Calculations on Pd3Fe7 in C2/m (spin-paired calculation) with HSEsol (remark: doubtful: it includes the strain energy of another functional's geometry) yield an energy difference E − E(FM start) of 2316 meV per Fe atom.
Calculations on Sr3LaTa2Fe2O12 in P1 (no spin) with HSE06 (remark: doubtful: it includes the strain energy of another functional's geometry) yield an energy difference E − E(FM start) of 1794 meV per Fe atom.
With LDA, we obtain for Cs2FeF6 in P-3m1 (↑↓↑↓ spin stacking of (10-10) planes) (remark: doubtful: it includes the strain energy of another functional's geometry) an energy difference E − E(FM start) of -128.6 meV per Fe atom.
Calculations on FePt2 in I4_1/amd (spin-paired calculation) with rMS-RPBEl (remark: doubtful: it includes the strain energy of another functional's geometry) yield an energy difference E − E(FM start) of 1169 meV per Fe atom.
With LDA (VWN), we obtain for La2FePdGe4 in Amm2 (spin-paired calculation) (remark: doubtful: it includes the strain energy of another functional's geometry) an energy difference E − E(FM start) of -216.2 meV per Fe atom.
With r2SCAN, we obtain for FeSbO4 in I4_1md (spin-paired calculation) (remark: doubtful) an energy difference E − E(FM start) of 665.6 meV per Fe atom.
Calculations on ZrTa2Fe3 in P4/mmm (↑↓↑↓ spin stacking of (110) planes) with LDA (remark: doubtful: it includes the strain energy of another functional's geometry) yield an energy difference E − E(FM start) of 10.51 meV per Fe atom.
Calculations on Fe3Al in I4/mmm (no spin) with r2SCAN (remark: doubtful: it includes the strain energy of another functional's geometry) yield an energy difference E − E(FM start) of 765.3 meV per Fe atom.
With vdW-DF-cx, we obtain for Fe3Pd5 in Cmmm (spin-paired calculation) (remark: doubtful: it includes the strain energy of another functional's geometry) an energy difference E − E(FM start) of 909.1 meV per Fe atom.
Calculations on Fe5Pb in P4/mmm (spin-paired calculation) with HSE06 (remark: doubtful: it includes the strain energy of another functional's geometry) yield an energy difference E − E(FM start) of 2259 meV per Fe atom.
With r2SCAN+rVV10, we obtain for FeSnPb in Ima2 (spin-paired calculation) (remark: doubtful: it includes the strain energy of another functional's geometry) an energy difference E − E(FM start) of 894.5 meV per Fe atom.
With optB86b-vdW, we obtain for Fe4GaAl5 in P4/mmm (spin-paired calculation) (remark: doubtful: it includes the strain energy of another functional's geometry) an energy difference E − E(FM start) of 17.09 meV per Fe atom.